First-principles data

compound	system	theory	remark	stable charge with the Fermi level at the VBM of β-Ga2O3 [e]	stable charge with the Fermi level at the CBM of β-Ga2O3 [e]
an O vacancy near the interface of amorphous SiO2 on β-Ga2O3(-201)	3.0 Å into the amorphous SiO2 from interface 1, at a site bonded to 2 Si	HISS	one site in one model; shallow levels aren't counted	2	0.00
an O vacancy with 2 N in place of 2 O beside it near the interface of amorphous Al2O3 on β-Ga2O3(-201)	1.1 Å into the β-Ga2O3 from interface 1	r2SCAN meta-GGA	one site in one model; shallow levels aren't counted; involves a charge at which two N have bonded as N2 or its anion; the defect moves or rebonds away from this site; includes a wider rearrangement of the stack; a broken-symmetry spin state	6	-2